Relaxed structures from a DFT study of these cases:
- an O vacancy with added F near the interface of Al2O3 on Ga-terminated GaAs(001)
- an O vacancy near the interface of Al2O3 on Ga-terminated GaAs(001)

They can include metastable forms and reference structures, such as a clean host or a free molecule. Learned potentials proposed many of the starting structures, and made any amorphous part.

A periodic cell (Al56As48Ga56H2O94, charge +2), relaxed in r2SCAN:
256
Lattice="11.3358 0 0 0 11.3358 0 -0.0466 0.1965 31.2178" pbc="T T T"
Ga 8.662 8.703 0.161
Ga 2.574 8.822 0.236
Ga 8.165 2.743 0.254
O 1.74 4.102 0.273
Ga 5.794 5.499 0.321
Ga 0.128 11.254 0.309
Ga 5.275 0.472 0.493
Ga 2.869 2.907 0.99
As 9.818 4.291 1.376
As 1.261 7.15 1.469
As 7.063 7.266 1.477
As 4.104 10.057 1.703
As 9.898 10.058 1.738
As 1.34 1.331 1.908
As 6.973 1.46 1.874
As 4.377 4.443 1.959
Ga 8.463 5.74 2.898
Ga 11.225 2.968 2.971
Ga 2.696 5.845 3.023
Ga 11.302 8.533 3.04
Ga 5.613 8.604 2.988
Ga 8.455 0.043 3.187
Ga 5.711 2.964 3.322
Ga 2.789 11.347 3.287
As 1.335 4.345 4.434
As 9.856 7.121 4.43
As 4.17 7.225 4.448
As 9.859 1.56 4.49
As 7.006 9.953 4.518
As 4.21 1.505 4.602
As 7.145 4.434 4.555
As 1.331 9.918 4.572
Ga 11.268 0.098 5.891
Ga 2.745 2.947 5.919
Ga 11.277 5.745 5.883
Ga 5.601 5.803 5.872
Ga 8.454 8.532 5.89
Ga 5.633 0.069 5.964
Ga 8.487 2.95 5.95
Ga 2.797 8.573 5.96
As 1.352 1.493 7.332
As 7.057 1.519 7.335
As 4.204 4.365 7.298
As 1.367 7.145 7.33
As 7.019 7.165 7.339
As 9.866 9.992 7.295
As 9.895 4.342 7.357
As 4.202 9.998 7.366
Ga 8.474 0.082 8.723
Ga 5.612 2.938 8.726
Ga 8.438 5.738 8.749
Ga 2.799 5.756 8.744
Ga 11.294 8.594 8.73
Ga 2.778 0.085 8.763
Ga 11.278 2.902 8.76
Ga 5.627 8.592 8.771
As 4.222 1.507 10.142
As 1.38 4.322 10.121
As 9.863 7.171 10.128
As 7.066 10.022 10.14
As 9.866 1.475 10.181
As 7.034 4.317 10.184
As 4.199 7.181 10.181
As 1.373 9.988 10.19
Ga 2.771 2.906 11.536
Ga 11.296 5.746 11.505
Ga 5.663 0.104 11.554
Ga 11.296 0.074 11.615
Ga 8.418 2.857 11.618
Ga 5.627 5.775 11.593
Ga 2.798 8.585 11.649
Ga 8.467 8.599 11.554
As 4.174 4.324 12.925
As 9.917 4.3 12.907
As 1.397 1.505 12.991
As 1.325 7.11 12.991
As 7.046 7.23 12.985
As 9.874 9.97 13.015
As 4.283 10.05 12.982
As 7.013 1.452 13.091
Ga 8.508 5.742 14.247
Ga 2.864 0.108 14.418
Ga 5.492 2.931 14.406
Ga 11.3 2.922 14.386
Ga 2.79 5.726 14.397
Ga 0.024 8.613 14.441
Ga 5.617 8.639 14.494
Ga 8.463 11.308 14.497
As 6.991 4.439 15.569
As 4.087 7.237 15.735
As 9.935 1.451 15.788
As 9.841 7.09 15.829
As 1.651 9.852 15.752
As 1.41 4.227 15.896
As 4.119 1.613 15.971
As 7.093 9.951 16.066
Ga 8.249 2.866 16.874
Ga 0.336 0.133 16.981
Ga 5.587 5.856 17.033
Ga 5.81 0.386 17.223
Ga 11.3 5.664 17.173
Ga 8.159 8.032 17.359
Ga 2.42 2.683 17.628
O 7.016 1.768 17.857
H 4.941 4.808 17.991
O 6.611 7.175 17.957
O 1.345 1.196 18.218
O 8.751 3.697 18.413
O 11.177 10.419 18.439
Ga 2.235 8.206 18.599
O 4.157 8.263 18.722
O 4.761 11.254 18.689
Al 11.037 8.724 18.813
O 11.265 5.073 18.894
O 9.393 7.991 18.855
O 2.814 3.896 19.012
Al 7.532 2.42 19.488
O 2.321 9.973 19.491
Al 5.776 7.597 19.567
Al 1.111 11.293 19.643
Al 10.014 3.865 19.692
Al 4.122 9.762 19.799
O 6.391 3.775 20.044
Al 5.186 0.83 20.112
Al 4.368 4.072 20.116
Al 1.381 4.738 20.12
O 1.931 6.759 20.236
O 6.902 0.782 20.295
O 9.117 2.32 20.307
O 4.905 5.991 20.259
O 6.073 9.34 20.267
O 0.328 3.187 20.377
O 7.305 6.903 20.407
Al 8.849 7.677 20.598
O 11.25 8.616 20.594
O 4.329 2.268 20.719
O 9.045 4.933 20.842
Al 7.217 5.188 20.81
O 10.88 11.291 20.78
O 1.848 0.914 21.048
Al 3.494 6.688 21.117
O 8.694 9.362 21.091
O 3.944 8.421 21.209
Al 7.292 10.499 21.156
O 4.311 11.041 21.2
O 2.997 4.715 21.285
Al 9.726 1.145 21.362
Al 0.565 7.141 21.417
O 0.312 5.374 21.569
Al 10.334 9.833 21.617
Al 0.892 2.231 21.711
Al 3.389 1.185 21.854
O 9.855 7.147 22.069
O 8.56 0.223 22.201
Al 9.994 5.282 22.383
Al 4.997 9.279 22.364
O 6.749 5.194 22.524
O 10.754 1.852 22.63
O 2.154 2.773 22.85
O 6.459 10.32 22.804
O 3.527 6.562 22.961
O 1.048 7.706 23.024
Al 2.953 4.507 23.069
O 6.043 7.864 23.056
O 6.666 2.105 23.252
O 9.027 3.86 23.295
O 10.734 9.695 23.332
Al 5.395 6.173 23.358
O 3.972 0.85 23.488
Al 7.236 3.786 23.509
O 4.611 4.381 23.624
Al 7.653 0.332 23.742
O 3.706 9.411 23.657
Al 10.629 7.621 23.844
Al 2.62 7.931 23.856
Al 9.834 2.467 24.019
O 10.665 5.817 24.005
Al 7.165 8.818 24.115
O 1.476 0.697 24.299
Al 5.338 1.615 24.286
O 8.246 10.175 24.547
Al 0.361 10.676 24.484
Al 3.054 10.91 24.506
Al 1.533 2.583 24.647
O 2.001 4.465 24.589
O 8.766 7.796 24.686
O 8.751 1.386 24.826
O 11.151 3.089 24.974
O 1.736 9.687 25.037
O 5.298 6.28 25.103
O 6.418 0.479 25.199
O 6.819 4.214 25.15
Al 5.009 4.45 25.429
Al 10.881 4.815 25.404
O 4.688 2.646 25.528
O 2.303 7.189 25.51
Al 9.469 9.386 25.523
O 11 8.166 25.583
O 6.117 8.948 25.629
O 10.59 10.782 25.835
O 3.979 11.4 25.968
Al 2.237 5.467 26.061
O 9.392 5.142 26.316
Al 1.306 8.469 26.273
Al 7.789 1.147 26.417
O 2.033 2.315 26.396
Al 5.853 7.332 26.366
Al 5.647 10.517 26.384
Al 8.962 7.089 26.518
Al 3.711 1.742 26.628
Al 7.609 4.569 26.712
O 3.748 4.853 26.659
O 0.613 5.239 26.763
O 7.338 6.501 26.832
O 7.929 2.781 27.025
O 8.857 8.903 27.104
O 4.603 7.228 27.594
Al 10.54 11.097 27.565
O 6.682 11.493 27.608
O 9.073 0.688 27.805
Al 0.865 2.303 27.796
O 6.042 4.521 27.786
O 2.088 9.018 27.777
O 4.832 9.831 27.86
O 0.704 0.557 28.029
O 10.675 3.163 27.997
O 9.95 6.916 28.006
Al 10.408 5.173 28.104
O 4.357 1.683 28.24
Al 4.499 5.532 28.269
Al 9.013 2.653 28.423
Al 3.747 8.532 28.408
O 11.008 9.695 28.501
O 8.621 4.514 28.73
Al 9.653 8.548 28.77
Al 4.825 11.309 28.783
Al 1.425 10.357 28.925
O 1.86 2.838 29.146
O 3.014 5.393 29.113
Al 7.692 11.456 29.218
Al 6.946 4.854 29.28
O 3.023 11.292 29.307
Al 3.14 1.72 29.553
O 0.093 5.339 29.596
O 5.674 6.023 29.728
O 8.428 9.844 29.714
Al 1.71 4.579 29.811
O 8.284 1.851 29.875
O 3.533 8.475 30.089
O 6.013 11.447 30.089
H 10.769 0.959 30.397
O 9.783 7.729 30.476
O 1.168 10.136 30.707
O 6.909 4.227 30.921
O 3.95 1.974 31.072
Ga 10.853 6.265 31.138

A periodic cell (Al56As48Ga56H2O94, charge +2), relaxed in r2SCAN:
256
Lattice="11.3358 0 0 0 11.3358 0 -0.0466 0.1965 31.2178" pbc="T T T"
Ga 8.645 8.692 0.194
Ga 8.165 2.72 0.258
O 1.771 4.108 0.289
Ga 5.788 5.458 0.336
Ga 2.56 8.8 0.279
Ga 0.113 11.234 0.339
Ga 5.273 0.45 0.504
Ga 2.872 2.889 1.01
As 9.809 4.262 1.397
As 1.254 7.12 1.494
As 7.051 7.234 1.484
As 4.107 10.035 1.718
As 9.892 10.032 1.766
As 1.337 1.313 1.917
As 6.977 1.432 1.878
As 4.382 4.413 1.986
Ga 8.452 5.711 2.916
Ga 11.222 2.939 2.992
Ga 2.695 5.813 3.043
Ga 5.609 8.574 3.002
Ga 11.297 8.503 3.064
Ga 8.451 11.353 3.208
Ga 5.716 2.93 3.341
Ga 2.785 11.325 3.298
As 9.85 7.088 4.446
As 9.856 1.532 4.508
As 1.334 4.313 4.45
As 4.17 7.195 4.462
As 7.002 9.922 4.53
As 4.211 1.474 4.615
As 7.146 4.401 4.576
As 1.33 9.893 4.585
Ga 11.266 0.066 5.901
Ga 2.745 2.914 5.927
Ga 11.273 5.709 5.891
Ga 5.597 5.771 5.882
Ga 8.45 8.5 5.898
Ga 5.633 0.039 5.973
Ga 8.49 2.919 5.967
Ga 2.798 8.544 5.964
As 1.349 1.462 7.344
As 7.058 1.485 7.35
As 4.202 4.331 7.311
As 1.367 7.111 7.334
As 9.862 9.96 7.305
As 9.896 4.31 7.378
As 7.017 7.135 7.352
As 4.205 9.964 7.376
Ga 5.612 2.903 8.724
Ga 2.796 5.722 8.74
Ga 8.434 5.705 8.748
Ga 11.299 8.557 8.716
Ga 8.472 11.38 8.727
Ga 11.282 2.867 8.768
Ga 5.631 8.563 8.774
Ga 2.778 11.382 8.753
As 4.219 1.462 10.139
As 1.389 4.286 10.138
As 9.866 7.145 10.125
As 9.869 1.432 10.194
As 7.023 4.291 10.191
As 4.196 7.152 10.182
As 1.373 9.949 10.187
As 7.068 9.99 10.165
Ga 2.784 2.853 11.521
Ga 11.291 5.716 11.486
Ga 8.489 8.566 11.547
Ga 5.653 0.072 11.555
Ga 8.411 2.822 11.588
Ga 5.616 5.747 11.577
Ga 2.804 8.559 11.626
Ga 11.299 11.357 11.601
As 4.163 4.286 12.922
As 9.911 4.267 12.884
As 1.421 1.434 12.987
As 1.328 7.09 12.988
As 7.055 7.205 12.973
As 9.89 9.928 13.049
As 4.273 10.01 13.008
As 6.998 1.434 13.087
Ga 8.497 5.699 14.206
Ga 11.299 2.862 14.305
Ga 2.71 5.615 14.335
Ga 2.928 0.128 14.426
Ga 5.508 2.927 14.397
Ga 0.01 8.526 14.446
Ga 5.69 8.634 14.456
Ga 8.427 11.279 14.462
As 7.032 4.404 15.598
As 4.202 7.027 15.619
As 9.911 1.437 15.72
As 9.832 7.027 15.813
As 1.544 9.953 15.812
As 1.368 4.14 15.87
As 4.131 1.629 15.99
As 7.092 9.967 16.095
Ga 8.32 2.851 16.852
Ga 0.159 0.178 17.037
Ga 3.2 8.638 17.044
Ga 11.156 5.47 17.095
Ga 5.683 5.787 17.068
Ga 5.858 0.473 17.271
Ga 8.181 7.994 17.311
Ga 2.37 2.651 17.631
O 7.117 1.778 17.867
O 6.591 7.244 17.91
H 4.919 4.899 18.064
O 1.193 1.251 18.234
O 8.837 3.694 18.397
O 4.402 8.79 18.388
O 10.922 10.458 18.431
O 4.715 0.221 18.733
O 11.256 5.13 18.861
O 9.297 7.783 18.893
O 2.743 3.841 19.025
Al 5.902 8.135 19.405
Al 10.193 9.224 19.361
O 2.235 10.141 19.432
Al 7.578 2.541 19.488
Al 3.938 10.04 19.616
Al 9.965 4.058 19.748
Al 1.061 11.376 19.667
O 6.425 9.726 19.857
O 6.38 3.755 19.99
Al 5.289 0.905 20.23
Al 1.298 4.865 20.171
O 2.035 6.751 20.243
O 7.009 0.954 20.35
Al 4.085 3.947 20.251
O 7.007 7.054 20.419
O 9.073 2.566 20.488
O 0.241 3.341 20.492
O 4.789 5.632 20.483
Al 8.748 7.232 20.609
Al 6.611 5.336 20.741
O 8.965 5.33 20.732
O 11.245 8.766 20.716
O 8.899 9.497 20.687
O 4.452 8.411 20.831
O 10.88 11.389 20.777
O 4.333 2.261 20.89
O 1.826 1.029 21.049
Al 3.6 6.822 21.03
Al 7.452 10.609 20.979
O 4.308 11.017 21.178
Al 0.724 7.322 21.312
Al 9.758 1.284 21.361
O 2.7 4.526 21.383
O 0.131 5.653 21.453
Al 0.902 2.346 21.749
Al 10.251 10.005 21.78
Al 3.355 1.128 21.886
O 8.763 11.453 22.189
O 9.566 7.294 22.254
Al 5.074 9.385 22.31
Al 9.899 5.45 22.389
O 6.646 5.267 22.522
O 6.516 10.474 22.563
O 10.771 1.91 22.67
O 3.586 6.783 22.839
O 2.12 2.685 23.005
O 1.058 7.757 22.999
Al 2.843 4.382 23.129
O 6.06 7.965 23.096
O 6.661 2.154 23.218
O 9 3.932 23.232
Al 7.207 3.848 23.45
Al 5.316 6.258 23.37
O 10.725 9.7 23.431
O 3.993 0.816 23.491
O 3.684 9.458 23.501
O 4.494 4.487 23.65
Al 7.667 0.229 23.675
Al 10.66 7.644 23.819
Al 2.608 7.989 23.856
Al 9.781 2.52 24.011
O 10.685 5.844 23.995
Al 5.372 1.6 24.264
Al 7.219 8.625 24.272
O 1.475 0.65 24.39
O 8.236 10.064 24.488
Al 3.07 10.908 24.5
O 1.888 4.473 24.627
Al 0.381 10.632 24.579
Al 1.448 2.533 24.728
O 8.743 1.333 24.754
O 8.73 7.712 24.834
O 11.078 3.087 25.028
O 1.8 9.624 25.024
O 6.43 0.421 25.141
O 6.807 4.239 25.118
O 5.303 6.32 25.116
Al 5.002 4.46 25.417
Al 10.884 4.844 25.403
O 4.692 2.635 25.496
O 2.318 7.167 25.492
O 11.025 8.179 25.572
Al 9.475 9.346 25.562
O 6.12 8.914 25.703
O 10.576 10.755 25.889
O 3.99 11.382 25.969
Al 2.214 5.46 26.09
O 9.375 5.147 26.314
Al 1.323 8.428 26.285
Al 7.799 1.115 26.375
O 2.022 2.306 26.438
Al 5.826 7.308 26.442
Al 5.645 10.504 26.403
Al 3.717 1.739 26.62
O 3.738 4.835 26.637
Al 8.921 7.052 26.593
Al 7.594 4.541 26.71
O 0.586 5.266 26.791
O 7.299 6.47 26.92
O 7.937 2.754 26.967
O 8.857 8.893 27.148
O 4.558 7.198 27.629
Al 10.522 11.07 27.618
O 6.692 11.477 27.574
O 9.067 0.682 27.798
Al 0.846 2.276 27.84
O 6.006 4.465 27.771
O 2.073 9.001 27.789
O 4.814 9.813 27.876
O 10.662 3.148 28.012
O 9.933 6.895 28.049
O 0.692 0.531 28.056
Al 10.396 5.151 28.122
O 4.333 1.657 28.242
Al 4.458 5.488 28.277
Al 8.991 2.625 28.402
Al 3.724 8.515 28.436
O 11 9.673 28.55
O 8.578 4.479 28.694
Al 9.643 8.532 28.819
Al 4.778 11.282 28.808
O 2.931 5.381 29.045
Al 1.408 10.33 28.964
O 1.838 2.815 29.184
Al 7.67 11.441 29.217
Al 6.907 4.806 29.27
O 3 11.276 29.331
Al 3.126 1.705 29.573
O 0.054 5.303 29.63
O 5.61 5.944 29.732
O 8.413 9.836 29.734
Al 1.678 4.563 29.829
O 8.256 1.836 29.858
O 3.504 8.468 30.111
O 5.995 11.431 30.078
H 10.748 0.925 30.415
O 9.769 7.715 30.511
O 1.159 10.116 30.742
O 6.914 4.206 30.919
O 3.954 1.959 31.079
Ga 10.833 6.245 31.176

A periodic cell (Al56As48Ga56H2O94, charge +1, net moment 1 μB), relaxed in r2SCAN:
256
Lattice="11.3358 0 0 0 11.3358 0 -0.0466 0.1965 31.2178" pbc="T T T"
O 1.781 4.115 0.219
Ga 8.662 8.681 0.172
Ga 8.155 2.747 0.29
Ga 5.777 5.501 0.338
Ga 2.594 8.803 0.254
Ga 0.135 11.235 0.32
Ga 5.266 0.463 0.512
Ga 2.867 2.913 0.986
As 9.816 4.289 1.391
As 1.265 7.141 1.475
As 7.057 7.261 1.484
As 4.101 10.054 1.722
As 9.893 10.05 1.738
As 1.336 1.338 1.9
As 6.963 1.453 1.889
As 4.37 4.437 1.975
Ga 8.461 5.742 2.922
Ga 11.223 2.961 2.995
Ga 2.695 5.841 3.049
Ga 5.614 8.604 3.01
Ga 11.303 8.53 3.052
Ga 8.456 0.038 3.202
Ga 2.781 0.021 3.299
Ga 5.707 2.963 3.346
As 1.331 4.343 4.449
As 9.855 7.125 4.445
As 9.853 1.559 4.504
As 4.17 7.227 4.462
As 7.005 9.955 4.531
As 4.206 1.508 4.617
As 7.144 4.435 4.571
As 1.325 9.927 4.58
Ga 11.267 0.102 5.912
Ga 2.747 2.953 5.939
Ga 11.275 5.745 5.901
Ga 5.601 5.807 5.895
Ga 8.453 8.54 5.909
Ga 5.635 0.077 5.981
Ga 8.49 2.954 5.972
Ga 2.795 8.582 5.969
As 1.35 1.506 7.346
As 4.2 4.373 7.318
As 1.366 7.153 7.337
As 9.857 10.005 7.314
As 7.056 1.527 7.354
As 9.895 4.349 7.379
As 7.018 7.176 7.355
As 4.202 10.007 7.375
Ga 5.613 2.947 8.742
Ga 11.291 8.598 8.732
Ga 2.78 0.094 8.767
Ga 8.473 0.099 8.752
Ga 11.291 2.917 8.782
Ga 2.8 5.775 8.76
Ga 8.439 5.752 8.764
Ga 5.624 8.604 8.784
As 9.868 7.185 10.144
As 4.216 1.514 10.154
As 9.879 1.495 10.206
As 1.387 4.347 10.15
As 7.018 4.35 10.195
As 4.192 7.206 10.201
As 1.367 9.997 10.181
As 7.063 10.028 10.164
Ga 2.788 2.924 11.545
Ga 11.31 5.78 11.535
Ga 5.648 0.103 11.565
Ga 8.441 2.92 11.6
Ga 5.618 5.802 11.609
Ga 2.777 8.613 11.649
Ga 8.468 8.6 11.568
Ga 11.303 11.402 11.615
As 9.902 4.375 12.942
As 1.42 1.495 12.981
As 7.039 1.487 13.035
As 4.148 4.371 12.954
As 1.329 7.161 13.036
As 7.036 7.256 13.015
As 9.905 9.94 13.035
As 4.245 10.063 13.013
Ga 11.305 2.917 14.309
Ga 5.58 2.994 14.326
Ga 8.54 5.861 14.326
Ga 2.749 5.744 14.435
Ga 8.457 11.32 14.403
Ga 2.87 0.144 14.455
Ga 0.013 8.6 14.537
Ga 5.558 8.614 14.489
As 7.069 4.437 15.588
As 9.907 1.458 15.72
As 4.09 7.184 15.832
As 4.213 1.727 15.896
As 1.266 4.279 15.855
As 1.604 9.926 15.854
As 9.832 7.16 16.005
As 7.042 10.035 15.959
Ga 0.335 0.309 16.901
Ga 8.383 2.922 16.868
Ga 5.72 5.865 16.997
Ga 5.864 0.482 17.15
Ga 10.843 5.28 17.227
Ga 2.561 2.898 17.414
Ga 8.155 8.344 17.392
Ga 2.74 8.35 17.761
O 7.135 1.867 17.918
O 9.495 3.987 17.941
O 6.766 7.191 17.922
O 1.628 1.333 17.973
H 5.147 4.875 18.097
O 0.011 10.847 18.622
O 4.88 11.25 18.619
O 4.425 8.237 18.721
O 2.914 3.981 18.914
O 0.033 5.231 18.988
O 8.871 8.98 19.033
O 2.534 9.971 19.144
Al 1.613 11.426 19.264
Al 5.95 7.539 19.517
Al 10.427 9.7 19.532
Al 7.397 2.259 19.616
Al 10.173 3.921 19.617
Al 4.154 9.638 19.802
O 9.125 2.262 20.004
Al 4.402 4.095 20.044
Al 5.099 0.788 20.07
O 6.482 3.747 20.075
Al 1.472 4.817 20.051
O 0.392 3.153 20.235
O 5.013 6.033 20.329
O 1.924 6.667 20.258
O 7.519 6.873 20.347
O 10.823 8.177 20.323
O 6.825 0.716 20.387
O 6.006 9.264 20.384
O 4.309 2.251 20.665
Al 8.991 7.804 20.709
O 9.105 4.772 20.829
Al 7.327 5.184 20.819
O 1.779 0.846 20.915
O 10.304 10.82 20.94
Al 3.494 6.724 21.027
O 4.22 11.03 21.144
Al 9.665 1.107 21.163
O 3.069 4.648 21.227
O 3.793 8.464 21.239
Al 7.092 10.404 21.203
Al 0.508 7.065 21.292
Al 0.889 2.228 21.584
O 0.337 5.272 21.615
O 8.358 9.184 21.674
Al 3.324 1.191 21.829
O 9.802 7.023 22.209
O 8.492 0.375 22.262
O 10.72 1.787 22.44
Al 10.025 5.203 22.391
Al 4.906 9.255 22.383
O 6.804 5.194 22.523
Al 9.5 10.201 22.506
O 2.173 2.677 22.742
O 3.522 6.501 22.9
O 1.007 7.69 22.936
O 6.3 10.409 22.85
Al 2.99 4.478 22.991
O 5.991 7.865 23.015
O 6.605 2.08 23.299
O 9.005 3.776 23.28
Al 5.394 6.149 23.289
O 3.936 0.803 23.458
Al 7.216 3.77 23.52
O 4.648 4.351 23.577
O 10.751 9.679 23.569
O 3.633 9.352 23.686
Al 7.52 0.419 23.764
Al 10.679 7.489 23.835
Al 2.59 7.829 23.76
Al 9.836 2.372 23.923
O 10.705 5.702 24.046
Al 7.184 8.763 24.024
O 8.362 10.148 24.236
O 1.479 0.681 24.283
Al 5.263 1.556 24.319
O 2.064 4.366 24.528
Al 3.049 10.868 24.52
Al 1.558 2.541 24.604
Al 0.406 10.686 24.638
O 8.751 7.784 24.688
O 8.745 1.349 24.823
O 11.155 2.998 24.882
O 5.312 6.276 25.043
O 6.433 0.45 25.232
O 6.814 4.193 25.161
O 1.75 9.728 25.2
Al 5.009 4.445 25.386
Al 10.844 4.697 25.43
O 2.277 7.129 25.435
Al 9.533 9.353 25.448
O 4.658 2.64 25.521
O 11.015 8.079 25.596
O 6.191 8.959 25.587
O 10.543 10.797 25.889
O 4.018 11.413 25.934
Al 2.23 5.402 26.004
O 9.38 5.096 26.338
Al 5.869 7.325 26.313
Al 1.323 8.392 26.287
O 2.016 2.28 26.379
Al 5.664 10.492 26.4
Al 7.804 1.139 26.457
Al 8.962 7.094 26.499
Al 3.698 1.736 26.64
O 3.761 4.851 26.613
Al 7.596 4.556 26.727
O 0.626 5.144 26.728
O 7.34 6.49 26.807
O 7.918 2.769 27.045
O 8.876 8.921 27.047
O 4.628 7.225 27.554
Al 10.514 11.073 27.619
O 6.695 11.462 27.616
O 9.066 0.691 27.838
Al 0.851 2.277 27.791
O 6.038 4.513 27.791
O 2.08 8.929 27.814
O 4.812 9.813 27.841
O 0.696 0.528 28.034
O 10.656 3.135 27.99
O 9.921 6.904 27.996
Al 10.364 5.156 28.119
O 4.351 1.653 28.243
Al 4.496 5.532 28.24
Al 3.754 8.489 28.417
Al 8.998 2.636 28.454
O 11.003 9.663 28.521
O 8.605 4.501 28.748
Al 9.634 8.534 28.771
Al 4.797 11.273 28.803
Al 1.418 10.31 28.939
O 2.967 5.44 29.016
O 1.869 2.836 29.112
Al 7.673 11.441 29.248
Al 6.922 4.838 29.3
O 3.004 11.272 29.295
Al 3.125 1.702 29.557
O 0.077 5.329 29.58
O 5.635 5.998 29.73
O 8.417 9.82 29.7
Al 1.709 4.591 29.764
O 8.259 1.84 29.898
O 3.58 8.489 30.102
O 5.995 11.42 30.094
H 10.784 0.917 30.378
O 9.773 7.708 30.468
O 1.177 10.108 30.717
O 6.895 4.223 30.936
O 3.943 1.961 31.064
Ga 10.855 6.251 31.15
